Simulation summary

an extra W atom in amorphous GeS2, charge 0, mean over cells' lowest sites
functional: DFT (r2SCAN)
remark: a learned potential made the glass; the guest binds to a flaw of the glass in some cells
Bader charge on the W atom: 1.81 e
total spin moment M_tot: 0.0 μB

added W atom in a-LaAlO₃, charge 0, mean over cells
functional: DFT (r2SCAN)
remark: a learned potential made the glass
QTAIM charge of W at the start of migration: 0.31 e
net spin moment at the initial site of the migration path: 0.0 μB
minimum W–neighbour separation at the beginning of the migration path: 1.83 Å
distortion energy of the amorphous matrix in the initial state of migration: 7.22 eV

Al₃Sc (space group Pm3̄m), W on Al's site at the coherent twin boundary on (111), a mirror twin
functional: r2SCAN (VASP)
Bader charge of W at the site nearest the fault plane: -2.4 e
closest tungsten–aluminum contact at the position nearest the plane of the fault: 2.752 Å
off-center displacement of W at the site closest to the fault plane: 0.18 Å
net atomic charge of W from Bader analysis, far from the fault: -2.2 e
smallest tungsten–aluminum separation well away from the fault: 2.788 Å
off-site shift Δr(W) at a site remote from the fault: 0.00 Å